DFT results

Formula	System	Functional	Result
intermediate in the aqueous cleavage of the Si-Sb bond of SiH2(OH)-SbH2 (a cluster model of antimony-doped silicon) by OH⁻ with N(CH3)4⁺	3 further explicit waters, etchant at 1 mol/L, its parts already together, direct path with no adduct; at this point: with the bond broken and a new group on the center	ωB97M-V/SMD//B3LYP-D4	intrinsic atomic orbital charge on the central Si 1.36 e; intrinsic atomic orbital charge on the leaving Sb -0.57 e
the third transition state in the aqueous cleavage of the Si-Si bond of Si(OH)3-SiF3 (a cluster model of silicon) by OH⁻	3 further explicit waters, etchant at 1 mol/L, associative path; at this point: 2 H transfers	ωB97M-V/SMD//B3LYP-D4	intrinsic atomic orbital charge on the central Si 1.89 e; intrinsic atomic orbital charge on the leaving Si 1.04 e
third saddle point along the reaction coordinate for Si–Ge cleavage by OH⁻ in water (SiGe modeled as a SiH₂(GeH₃)-GeH₃ cluster)	1 further explicit water, etchant at 1 mol/L, associative path; at this point: H transfer	ωB97M-V/SMD//B3LYP-D4	intrinsic atomic orbital charge on the central Si 0.90 e; intrinsic atomic orbital charge on the leaving Ge -0.08 e
third transition state of the Si-Ge cleavage reaction in the aqueous etching of SiGe by HF (modeled with the Si(GeH₃)(OH)F-GeH₃ cluster)	3 further explicit waters, etchant at 1 mol/L, associative path; at this point: 2 H transfers	ωB97M-V/SMD//B3LYP-D4	intrinsic atomic orbital charge on the central Si 1.64 e; intrinsic atomic orbital charge on the leaving Ge -0.19 e
second intermediate in the aqueous cleavage of the Si-Si bond of Si(OH)3-Si(GeH3)3 (a cluster model of SiGe) by F⁻	3 further explicit waters, etchant at 1 mol/L, associative path; at this point: with the bond broken and a new group on the center	ωB97M-V/SMD//B3LYP-D4	intrinsic atomic orbital charge on the central Si 1.99 e; intrinsic atomic orbital charge on the leaving Si -0.37 e; Si-F Wiberg bond order (new bond) 0.61